Simulation summary

chalcopyrite-type zinc tin diphosphide by PBEsol → calculated bandgap 0.8 eV [expt.: band gap 1.62 eV]
Pb3Hf2TiO9 (Pm) by PBEsol → calculated bandgap 2.5 eV
Ga4HfO8 (C2/m) by PBE → calculated bandgap 2.5 eV
TlSe-type thallium indium selenide by SCAN → calculated bandgap 1.0 eV [expt.: band gap 1.22 eV (single crystal, 300 K, indirect)]